Au(100) deposited on BiOCl(001) by r2SCAN+rVV10 (remark: this method failed a lab check: work of separation) -> W_sep 0.410 J/m2
YNiBi(110) deposited on B6As(10-11) by r2SCAN+rVV10 -> W_sep 2.24 J/m2, minimum distance across the interface d_min 2.04 angstrom, interface dipole (ID) -1.38 eV
ScB2(11-20) deposited on TaAs2(20-1) by r2SCAN+rVV10 -> W_sep 2.45 J/m2, minimum distance across the interface d_min 2.05 angstrom, contact potential difference Φ(ScB2) − Φ(TaAs2) -1.33 eV
P-3m1 La2O2S(01-11) on I-42d CuGaS2(101) by r2SCAN+rVV10 -> W_sep 0.585 J/m2, minimum distance across the interface d_min 1.94 angstrom, interface dipole (ID) -1.17 eV